Calculated properties

Compound & Symmetry & Method & Volume per atom [Å3/atom] \\
\hline
Ga3S7 & P-1, No. 2 & r²SCAN+rVV10 & 22 \\